Simulation summary

According to r²SCAN, Ga3AlPSb3 in Cm (+2% biaxial strain in the (010) plane, other dimensions held) has a strain energy of 9.499 meV per atom and a mean in-plane normal stress in the tension-positive convention of 2.736 GPa. According to r2SCAN+SOC, Cd2SnO4 in Pbam (+1.2% biaxial strain in the (100) plane) has a strain energy of 2.750 meV per atom and a mean in-plane normal stress in the tension-positive convention of 2.838 GPa. At the r2SCAN+rVV10 level, rhombohedral In3GaTe2Se2 in R3m (+0.75% shear, axes [1-100] and [11-20]) shows a strain energy of 0.125 meV per atom and a shear component of the stress tensor of 0.171 GPa. According to LDA, KAgC2 in P4/mmm (-2.25% biaxial strain in the (110) plane, other dimensions held) has a strain energy of 16.15 meV per atom and a mean in-plane normal stress in the tension-positive convention of -5.428 GPa. According to Stillinger-Weber (force field), wurtzite ZnTe (+2.4% (10-10) biaxial strain, out-of-plane dimension fixed) has a strain energy of 11.91 meV per atom and a mean in-plane normal stress in the tension-positive convention of 2.755 GPa. According to BEEF-vdW, cubic Sr3InO in Pm-3m (-2% equibiaxial strain in (001)) (remark: doubtful) has a strain energy of 3.094 meV per atom. According to PBEsol, zinc-blende ZnO (+2.4% uniaxial deformation along [001], cell otherwise fixed) has a strain energy of 3.279 meV per atom and a uniaxial stress (tension positive) of 3.989 GPa. At the r²SCAN level, rhombohedral In6NP4As in R3 (-2% equibiaxial strain in (0001)) shows a strain energy of 9.525 meV per atom and a mean in-plane normal stress in the tension-positive convention of -3.253 GPa.